Simulation summary

[rev-vdW-DF2] AlGa3Nd4Sr4O16 (C2, monoclinic): formation energy = -2.98 eV atom⁻¹
[HSE06 hybrid DFT] CdSiAs2 (Pna21, orthorhombic): computed E_gap = 1.56 eV [experiment: CdSiAs2 (chalcopyrite, I-42d): band gap = 1.55 eV (298 K, direct)]
[r²SCAN+rVV10] Sr3O2(OH)2 (R-3m): atomic volume = 14.3 A^3/atom
[r²SCAN+rVV10] B3ON2F (P1, triclinic): total magnetic moment per atom = 0.00 μ_B/atom
[r2SCAN meta-GGA] WHoO4Br (P-1, triclinic): modulus of rigidity = 26 GPa, elastic modulus = 69 GPa
[r²SCAN+U+rVV10] ordered W0.6Mo0.4O3 (P21/m, monoclinic): bulk elastic modulus = 73 GPa
[r2SCAN meta-GGA] AlZnLiS3(1 0 1) surface (P21, monoclinic): IP = 6.39 eV
[r²SCAN+rVV10] Bi2Li3NaCs2 (R3m, rhombohedral): atomic volume = 34.4 A^3/atom
[r²SCAN+rVV10] CrSiTeO8 (P21/c, monoclinic): modulus of rigidity = 25 GPa, elastic modulus = 59 GPa
[r²SCANh] In16OsMo7O48 (Cmmm): ρ = 6.57 g/cc
[r²SCAN+rVV10] BaCs2 (P63/mmc, hexagonal): formation energy = 0.08 eV atom⁻¹
[r2SCAN meta-GGA] Al3LaC3 (P63mc, hexagonal): formation energy = -0.27 eV atom⁻¹
[r2SCAN meta-GGA] Cu3Al (I4/mmm): formation energy = -0.20 eV atom⁻¹ [experiment: Cu3Al (phase not stated): formation enthalpy = -16.8 kcal/mol, or -0.182 eV/atom (298 K)]
[HSE06 hybrid DFT] Ga2ZrSe4 (R3m): formation energy = -0.92 eV atom⁻¹
[r2SCAN meta-GGA] ZrSc2O (Cmmm, orthorhombic), interstitial He: Eb of one added He atom = -1.93 eV, V(host + one He atom) − V(host) = 4.8 Å³, change in the cell's net magnetic moment due to a single helium interstitial = 0.00 μB
[r2SCAN meta-GGA] pyrite-type PdSb2(1 0 0) surface, slab: large: energy of oxygen adsorption with the regularized-restored SCAN (r²SCAN) functional = 1.02 eV, CO adsorption energy (r2SCAN) = -0.44 eV, difference in adsorption energy (O minus CO) at the r2SCAN level = 1.45 eV